Within DD-PBE0 on HSE06 geometries, C on O's site next to F on O's site in α-Al2O3 (R-3c) (charge 0, spin 1/2, about C1 symmetry, nucleus: Al with 4 O at 1.82 to 2.08 Å and 1 C at 1.97 Å, 1.97 Å from the atom with the most spin) is found to have a quadrupole coupling constant C_Q(²⁷Al) of -11.8 MHz and an integrated spin magnetization in the atom's Voronoi volume of 0.041 electrons.